Simulation summary

At the r2SCAN with semicore states level, an O atom (bonded to 1 In and 2 Ga at 1.82 to 2.18 Å) in a-InGaZnO4 at a low density of 5.53 g/cm³ (defect-free quenched configuration #1) (remark: such values missed their lab check; a learned potential made the glass) shows a quadrupole coupling C_Q of ¹⁷O of 5.00 MHz.